Computed values

the reaction Ru(cymene)(tmm)* → Ru(CH2C(CH)CH2)(cymene)* + H* on Ru(0001), cymene: p-cymene, tmm: trimethylenemethane | rev-vdW-DF2 (remark: this method puts whole depositions too far uphill) | reaction energy (each species adsorbed separately) -2.90 eV
SiOCH, modeled as methylated amorphous SiO2 with 2.8 Si-CH3 and 1.4 OH per nm², reaction O-H* + Si2H6 → O-SiH2(SiH3)* + H2, 1.45 nm² cell | ωB97M-V//r2SCAN+rVV10 (remark: not checked against measurements; one patch of a glass that a learned potential made; the slab may have a lower form) | reaction energy (from the separated reactants to the adsorbed products) -1.11 eV | reaction energy (from the separated reactants to the separated products) -1.05 eV | desorption energy of the gaseous product 0.06 eV
Rh(CH2CHCH2)2(a) → Rh(CH2CHCH2)(a) + CH2CHCH2(a) on the rhodium (211) surface | rev-vdW-DF2 (remark: this method puts whole depositions too far uphill) | reaction energy (each species adsorbed separately) -0.56 eV
Si(001)-(2×1), otherwise clean, 1 subsurface Ga atom under the site, reaction Cl* + H* → HCl(g) (recombinative desorption) at the two atoms of one dimer (Si-Cl and Si-H), 2.36 nm² cell | r2SCAN+rVV10 (remark: not checked against measurements) | reaction energy (to the separated products) 2.82 eV